DFT results

HSE predicts that Ag3NaO2 in Ibam has an E_form of -0.44 eV atom⁻¹.
r²SCAN gives LaCoSi2 in Cmcm an E_form of -0.67 eV atom⁻¹.
HSE gives SrGeTeO6 in P312 an E_form of -1.84 eV atom⁻¹.
r²SCAN gives BiO6PdSb in P312 an E_form of -1.16 eV atom⁻¹.
r²SCAN predicts that LaAgIn2 in I4/mmm has an E_form of -0.48 eV atom⁻¹.
HSE gives rhombohedral AlLaO3 an E_form of -3.44 eV atom⁻¹. In the lab, it shows a formation enthalpy of -3588 kJ/mol for La2Al2O6 (298 K).
r²SCAN predicts that Zr3Co3Sb3H2 in P-62m has an E_form of -0.47 eV atom⁻¹.
r²SCAN predicts that C2HfTa in R-3m has an E_form of -0.94 eV atom⁻¹.
r2SCAN+rVV10 gives HfZr2N4 in Pnma an E_form of -1.91 eV atom⁻¹.
r2SCAN+rVV10 gives Ir3Si2Zr in C2/m an E_form of -0.90 eV atom⁻¹.
r²SCAN predicts that BaLi4Pb8 in I4/mmm has an E_form of -0.32 eV atom⁻¹.
r²SCAN predicts that Nd2Pt8Si in Amm2 has an E_form of -0.99 eV atom⁻¹.
r²SCAN predicts that La4Ru3 in I-43d has an E_form of -0.12 eV atom⁻¹.
r²SCAN predicts that Cu3Si in P63/mmc has an E_form of -0.05 eV atom⁻¹. In experiments on Cu3Si (phase not stated), the formation enthalpy is -13.6 kJ/mol.
r²SCAN predicts that Ho3S4 in Cmmm has an E_form of -2.38 eV atom⁻¹.
HSE gives InNaTe4Zn2 in I-42m an E_form of -0.63 eV atom⁻¹.